Simulation summary

Mg3LaAl8 (space group P3m1, trigonal) by DFT-HSE06 → electronic DOS in a window of about ±0.4 eV centered on the Fermi energy 0.336 states/eV per atom, G_Hill 33.54 GPa, E_Hill 85.83 GPa, single-crystal elastic constant C11 104.8 GPa, single-crystal elastic constant C12 42.00 GPa, single-crystal elastic constant C13 42.33 GPa
CaPt7Sb2P2 (space group I4/mmm, tetragonal), In_Sb, 1 of 4 replaced by DFT-r2SCAN → electronic DOS in a window of about ±0.4 eV centered on the Fermi energy 0.335 states/eV per atom
VMo2CrN4 (space group P-6m2, hexagonal), W_Mo, 1 of 8 replaced by HSE03 → electronic DOS in a window of about ±0.4 eV centered on the Fermi energy 0.384 states/eV per atom
TaW3Se6Te2 (space group P3m1, trigonal) by TASK → electronic DOS in a window of about ±0.4 eV centered on the Fermi energy 0.192 states/eV per atom
Ru4Co7Ni (space group P3m1) by DFT-r2SCAN → electronic DOS in a window of about ±0.4 eV centered on the Fermi energy 0.957 states/eV per atom, spin polarisation in the vicinity of the Fermi level -25.93 %, largest atomic spin magnetic moment 1.911 μ_B
Pt3Pd13 (space group Amm2), neutral He interstitial, 32-atom cell by DFT-r2SCAN → electronic DOS in a window of about ±0.4 eV centered on the Fermi energy 1.527 states/eV per atom
TiAlTa2C4 (space group P2/m, monoclinic), neutral V_Ta (site 2 of 2), supercell of 32 atoms by DFT (LDA) → electronic DOS in a window of about ±0.4 eV centered on the Fermi energy 0.249 states/eV per atom
Nb4NiAs (space group P4/mcc, tetragonal) by DFT-PBEsol → electronic DOS in a window of about ±0.4 eV centered on the Fermi energy 0.878 states/eV per atom
Y3Rh2NiIn3 (space group P31m, trigonal), Lu_Y, 1 of 9 replaced by HSE12 → electronic DOS in a window of about ±0.4 eV centered on the Fermi energy 0.461 states/eV per atom
Sc4Rh7Ge6 (space group Im-3m), Bi substituting for Ge, 8.33% Bi by r²SCAN+SOC → electronic DOS in a window of about ±0.4 eV centered on the Fermi energy 0.397 states/eV per atom
SrPt2In2 (space group P-1), Pb substituting for In (4-fold site), 1 in 12 by HISS → electronic DOS in a window of about ±0.4 eV centered on the Fermi energy 0.375 states/eV per atom
Sc6Zn5Si (space group Cmmm, orthorhombic) by DFT-PBEsol → electronic DOS in a window of about ±0.4 eV centered on the Fermi energy 0.726 states/eV per atom, G_Hill 47.03 GPa, E_Hill 119.5 GPa, Poisson's ratio (Hill) 0.271, vL (polycrystal) 5.543 km/s, isotropic aggregate VS 3.108 km/s
Pt7In (space group Fm-3m), Hg substituting for In, 1 in 4 by vdW-DF-cx → electronic DOS in a window of about ±0.4 eV centered on the Fermi energy 1.040 states/eV per atom
Mo4Al3 (space group I4/mmm) by DFT (LDA) → electronic DOS in a window of about ±0.4 eV centered on the Fermi energy 0.535 states/eV per atom
Ag8In3 (space group C2/m, monoclinic) by DFT-PBEsol → electronic DOS in a window of about ±0.4 eV centered on the Fermi energy 0.271 states/eV per atom
Ti5TaC5 (space group P-1) by WC → electronic DOS in a window of about ±0.4 eV centered on the Fermi energy 0.364 states/eV per atom
CaIr4Zn8 (space group I4/mmm, tetragonal) by optB88-vdW → electronic DOS in a window of about ±0.4 eV centered on the Fermi energy 0.358 states/eV per atom
Mg3Sc4Al (space group P4/mmm), neutral Sc-on-Al antisite, 32-atom cell by DFT-r2SCAN → electronic DOS in a window of about ±0.4 eV centered on the Fermi energy 0.981 states/eV per atom
Pd6Ge2S (space group P-62m) by DFT-PBEsol → electronic DOS in a window of about ±0.4 eV centered on the Fermi energy 0.369 states/eV per atom
Zr2Ir6B (space group P4/mmm, tetragonal) by DFT-HSE06 → electronic DOS in a window of about ±0.4 eV centered on the Fermi energy 0.291 states/eV per atom
Hf2RhAl3 (space group R-3m), neutral Rh-on-Hf antisite, 24-atom cell by DFT-HSE06 → electronic DOS in a window of about ±0.4 eV centered on the Fermi energy 0.474 states/eV per atom
CdSnAsSb (space group Cm, monoclinic) by DFT-r2SCAN → electronic DOS in a window of about ±0.4 eV centered on the Fermi energy 0.072 states/eV per atom, G_Hill 19.52 GPa, E_Hill 51.08 GPa, Poisson's ratio (Hill) 0.309, vL (polycrystal) 3.546 km/s, isotropic aggregate VS 1.865 km/s
TaPd2 (space group Immm), Ag substituting for Pd, 1 in 18 by DFT-HSE06 → electronic DOS in a window of about ±0.4 eV centered on the Fermi energy 0.455 states/eV per atom
TiNb2Ru3 (space group P4/mmm, tetragonal) by DFT-r2SCAN → electronic DOS in a window of about ±0.4 eV centered on the Fermi energy 0.870 states/eV per atom
LaPd6Bi (space group P4/mmm), Li substituting for Pd (next to 4 La and 8 Pd), 1 in 24 by DFT-PBEsol → electronic DOS in a window of about ±0.4 eV centered on the Fermi energy 0.346 states/eV per atom
Ta4WSe10 (space group Cm, monoclinic) by r²SCAN+D3(BJ) → electronic DOS in a window of about ±0.4 eV centered on the Fermi energy 0.409 states/eV per atom
Mg14YSn (space group P-6m2), neutral Y-on-Mg antisite (next to 10 Mg and 2 Y), 32-atom cell by rMS-RPBEl → electronic DOS in a window of about ±0.4 eV centered on the Fermi energy 0.544 states/eV per atom
Sc2Pt8As (space group P4/mmm), Ge substituting for As, 1 in 4 by DFT-r2SCAN → electronic DOS in a window of about ±0.4 eV centered on the Fermi energy 0.412 states/eV per atom
BaMg6Sn2 (space group P4/mmm, tetragonal) by DFT-PBEsol → electronic DOS in a window of about ±0.4 eV centered on the Fermi energy 0.341 states/eV per atom
TaW2MoS8 (space group P1), neutral S vacancy (site 6 of 8), 24-atom cell by r²SCAN+D3(BJ) (remark: doubtful: the average over energy may be far from the value at the Fermi level itself, and can even change the other way) → electronic DOS in a window of about ±0.4 eV centered on the Fermi energy 0.135 states/eV per atom
corundum-type Ti2O3 (space group R-3c, rhombohedral), F_O, with 16.7% fluorine by DFT-PBEsol → electronic DOS in a window of about ±0.4 eV centered on the Fermi energy 0.427 states/eV per atom
ZrNb2Al (space group P4/mmm, tetragonal) by r²SCAN+SOC → electronic DOS in a window of about ±0.4 eV centered on the Fermi energy 0.894 states/eV per atom